Computed values

## Ru(0001), with a quarter layer of O in hcp hollows (2×2), Cl atom (bonded to 3 Ru of the surface) of reacted SiHCl3 (split into Cl2Si (on O and Ru), H (on Ru) and Cl (on Ru)), coverage 0.99 per nm²
RPBE ΔSCF on r²SCAN+rVV10 geometries results
remark: not checked against measurements; other products may be lower
Cl 2p3/2 core-level shift (CLS) from Cl bound to Si in gas-phase SiHCl3 after conversion to the vacuum scale by adding the adsorbate-free surface's work function: -2.77 eV

## (101)-oriented α-cristobalite SiO2 with a single-silanol surface concentration of 4.9 × 10¹⁴ cm⁻², Cl atom (in Cl4Ta; bonded to Ta) of the adsorbed product of the step O-H* + TaCl5 → O-TaCl4* + HCl, adsorbate coverage of 0.61 per nm²
HSE06 ΔSCF on r²SCAN+rVV10 geometries results
remark: not checked against measurements; the product may have lower forms
ΔBE(Cl 2p3/2) relative to the site-averaged value for Cl bonded to Ta in gas-phase TaCl5: -0.56 eV

## hydroxylated monoclinic HfO2(-111), with 2.3 terminal OH and 2.3 bridging OH per nm², Cl atom (in Cl5Si2; bonded to Si; one of 3 alike) of the adsorbed product of the step O-H* + Si2Cl6 → O-Si(SiCl3)Cl2* + HCl (SiCl3 = trichlorosilyl), coverage 0.76 per nm²
HSE06 ΔSCF on r²SCAN+rVV10 geometries results
remark: not checked against measurements; the product may have lower forms
Cl 2p3/2 binding energy minus that of Cl bonded to Si in gaseous Si2Cl6: -2.13 eV

## pristine molybdenum (110) substrate, Cl atom (in Cl2Ti; bonded to Ti, and to 3 Mo of the surface) of the adsorbed product of the step TiCl3* → TiCl2* + Cl* (earlier: TiCl4 dissociates at its bond to Cl), adsorbate coverage of 0.89 per nm²
RPBE ΔSCF on r²SCAN+rVV10 geometries results
remark: not checked against measurements; the product may have lower forms
Cl 2p3/2 core-level shift (CLS) from Cl bound to Ti in gas-phase TiCl4 after conversion to the vacuum scale by adding the adsorbate-free surface's work function: -1.61 eV

## bare α-Al2O3 (0001) substrate, Cl atom (in Cl3Ge; bonded to Ge; one of 2 alike) of reacted GeCl4 (split into Cl3Ge (on Al and O) and Cl (on Al)), adsorbate coverage of 0.73 per nm²
PBEsol ΔSCF on r²SCAN+rVV10 geometries results
remark: not checked against measurements; other products may be lower
Cl 2p3/2 binding energy minus that of Cl bonded to Ge in gaseous GeCl4: -1.47 eV

## pristine iridium (111) substrate, Cl atom (bonded to Zr, and to Ir of the surface; one of 3 alike) of intact adsorbed ZrCl4, adsorbate coverage of 0.98 per nm²
RPBE ΔSCF on r²SCAN+rVV10 geometries results
remark: not checked against measurements
Cl 2p3/2 core-level shift (CLS) from Cl bound to Zr in gas-phase ZrCl4 after conversion to the vacuum scale by adding the adsorbate-free surface's work function: -2.23 eV

## (2×1)-reconstructed Si(100) surface with each dimer atom capped by one H, Cl atom (in Cl3Si; bonded to Si; one of 3 alike) of the adsorbed product of the step Si-H* + SiCl4 → Si-SiCl3* + HCl, adsorbate coverage of 0.85 per nm²
HSE06 ΔSCF on r²SCAN+rVV10 geometries results
remark: not checked against measurements; the product may have lower forms
Cl 2p3/2 binding energy minus that of Cl bonded to Si in gaseous SiCl4: -2.26 eV